Calculated properties

When CuBaSbSe3 [P2_1/m, No. 11] is calculated with r²SCAN, the E_form is -0.9 eV per atom.
When Pd2PtHf [P4/mmm, No. 123] is calculated with PET-MAD-S 1.6 (machine-learned potential), the E_form is -1.0 eV per atom.
When Ga4In2Te3S3 [Cm, No. 8] is calculated with rev-vdW-DF2, the E_form is -0.5 eV per atom.
When AuPd5Mg4 [P4/mmm, No. 123] is calculated with r²SCAN, the E_form is -0.6 eV per atom.
When Zr6C2N3O [C2/m, No. 12] is calculated with MACE-MPA-0 (machine-learned potential), the E_form is -1.7 eV per atom.
When MoReTiS3Se3 [Cm, No. 8] is calculated with r²SCAN+rVV10 (remark: doubtful: it includes the strain energy of another functional's geometry), the E_form is -0.9 eV per atom.
We ran optB88-vdW on Nb3Ta4N7 [P-6m2, No. 187] and found that its E_form is -1.4 eV per atom.
We ran WC on Pd3Zr3GeSi2 [Imm2, No. 44] (remark: doubtful: it includes the strain energy of another functional's geometry) and found that its E_form is -0.8 eV per atom.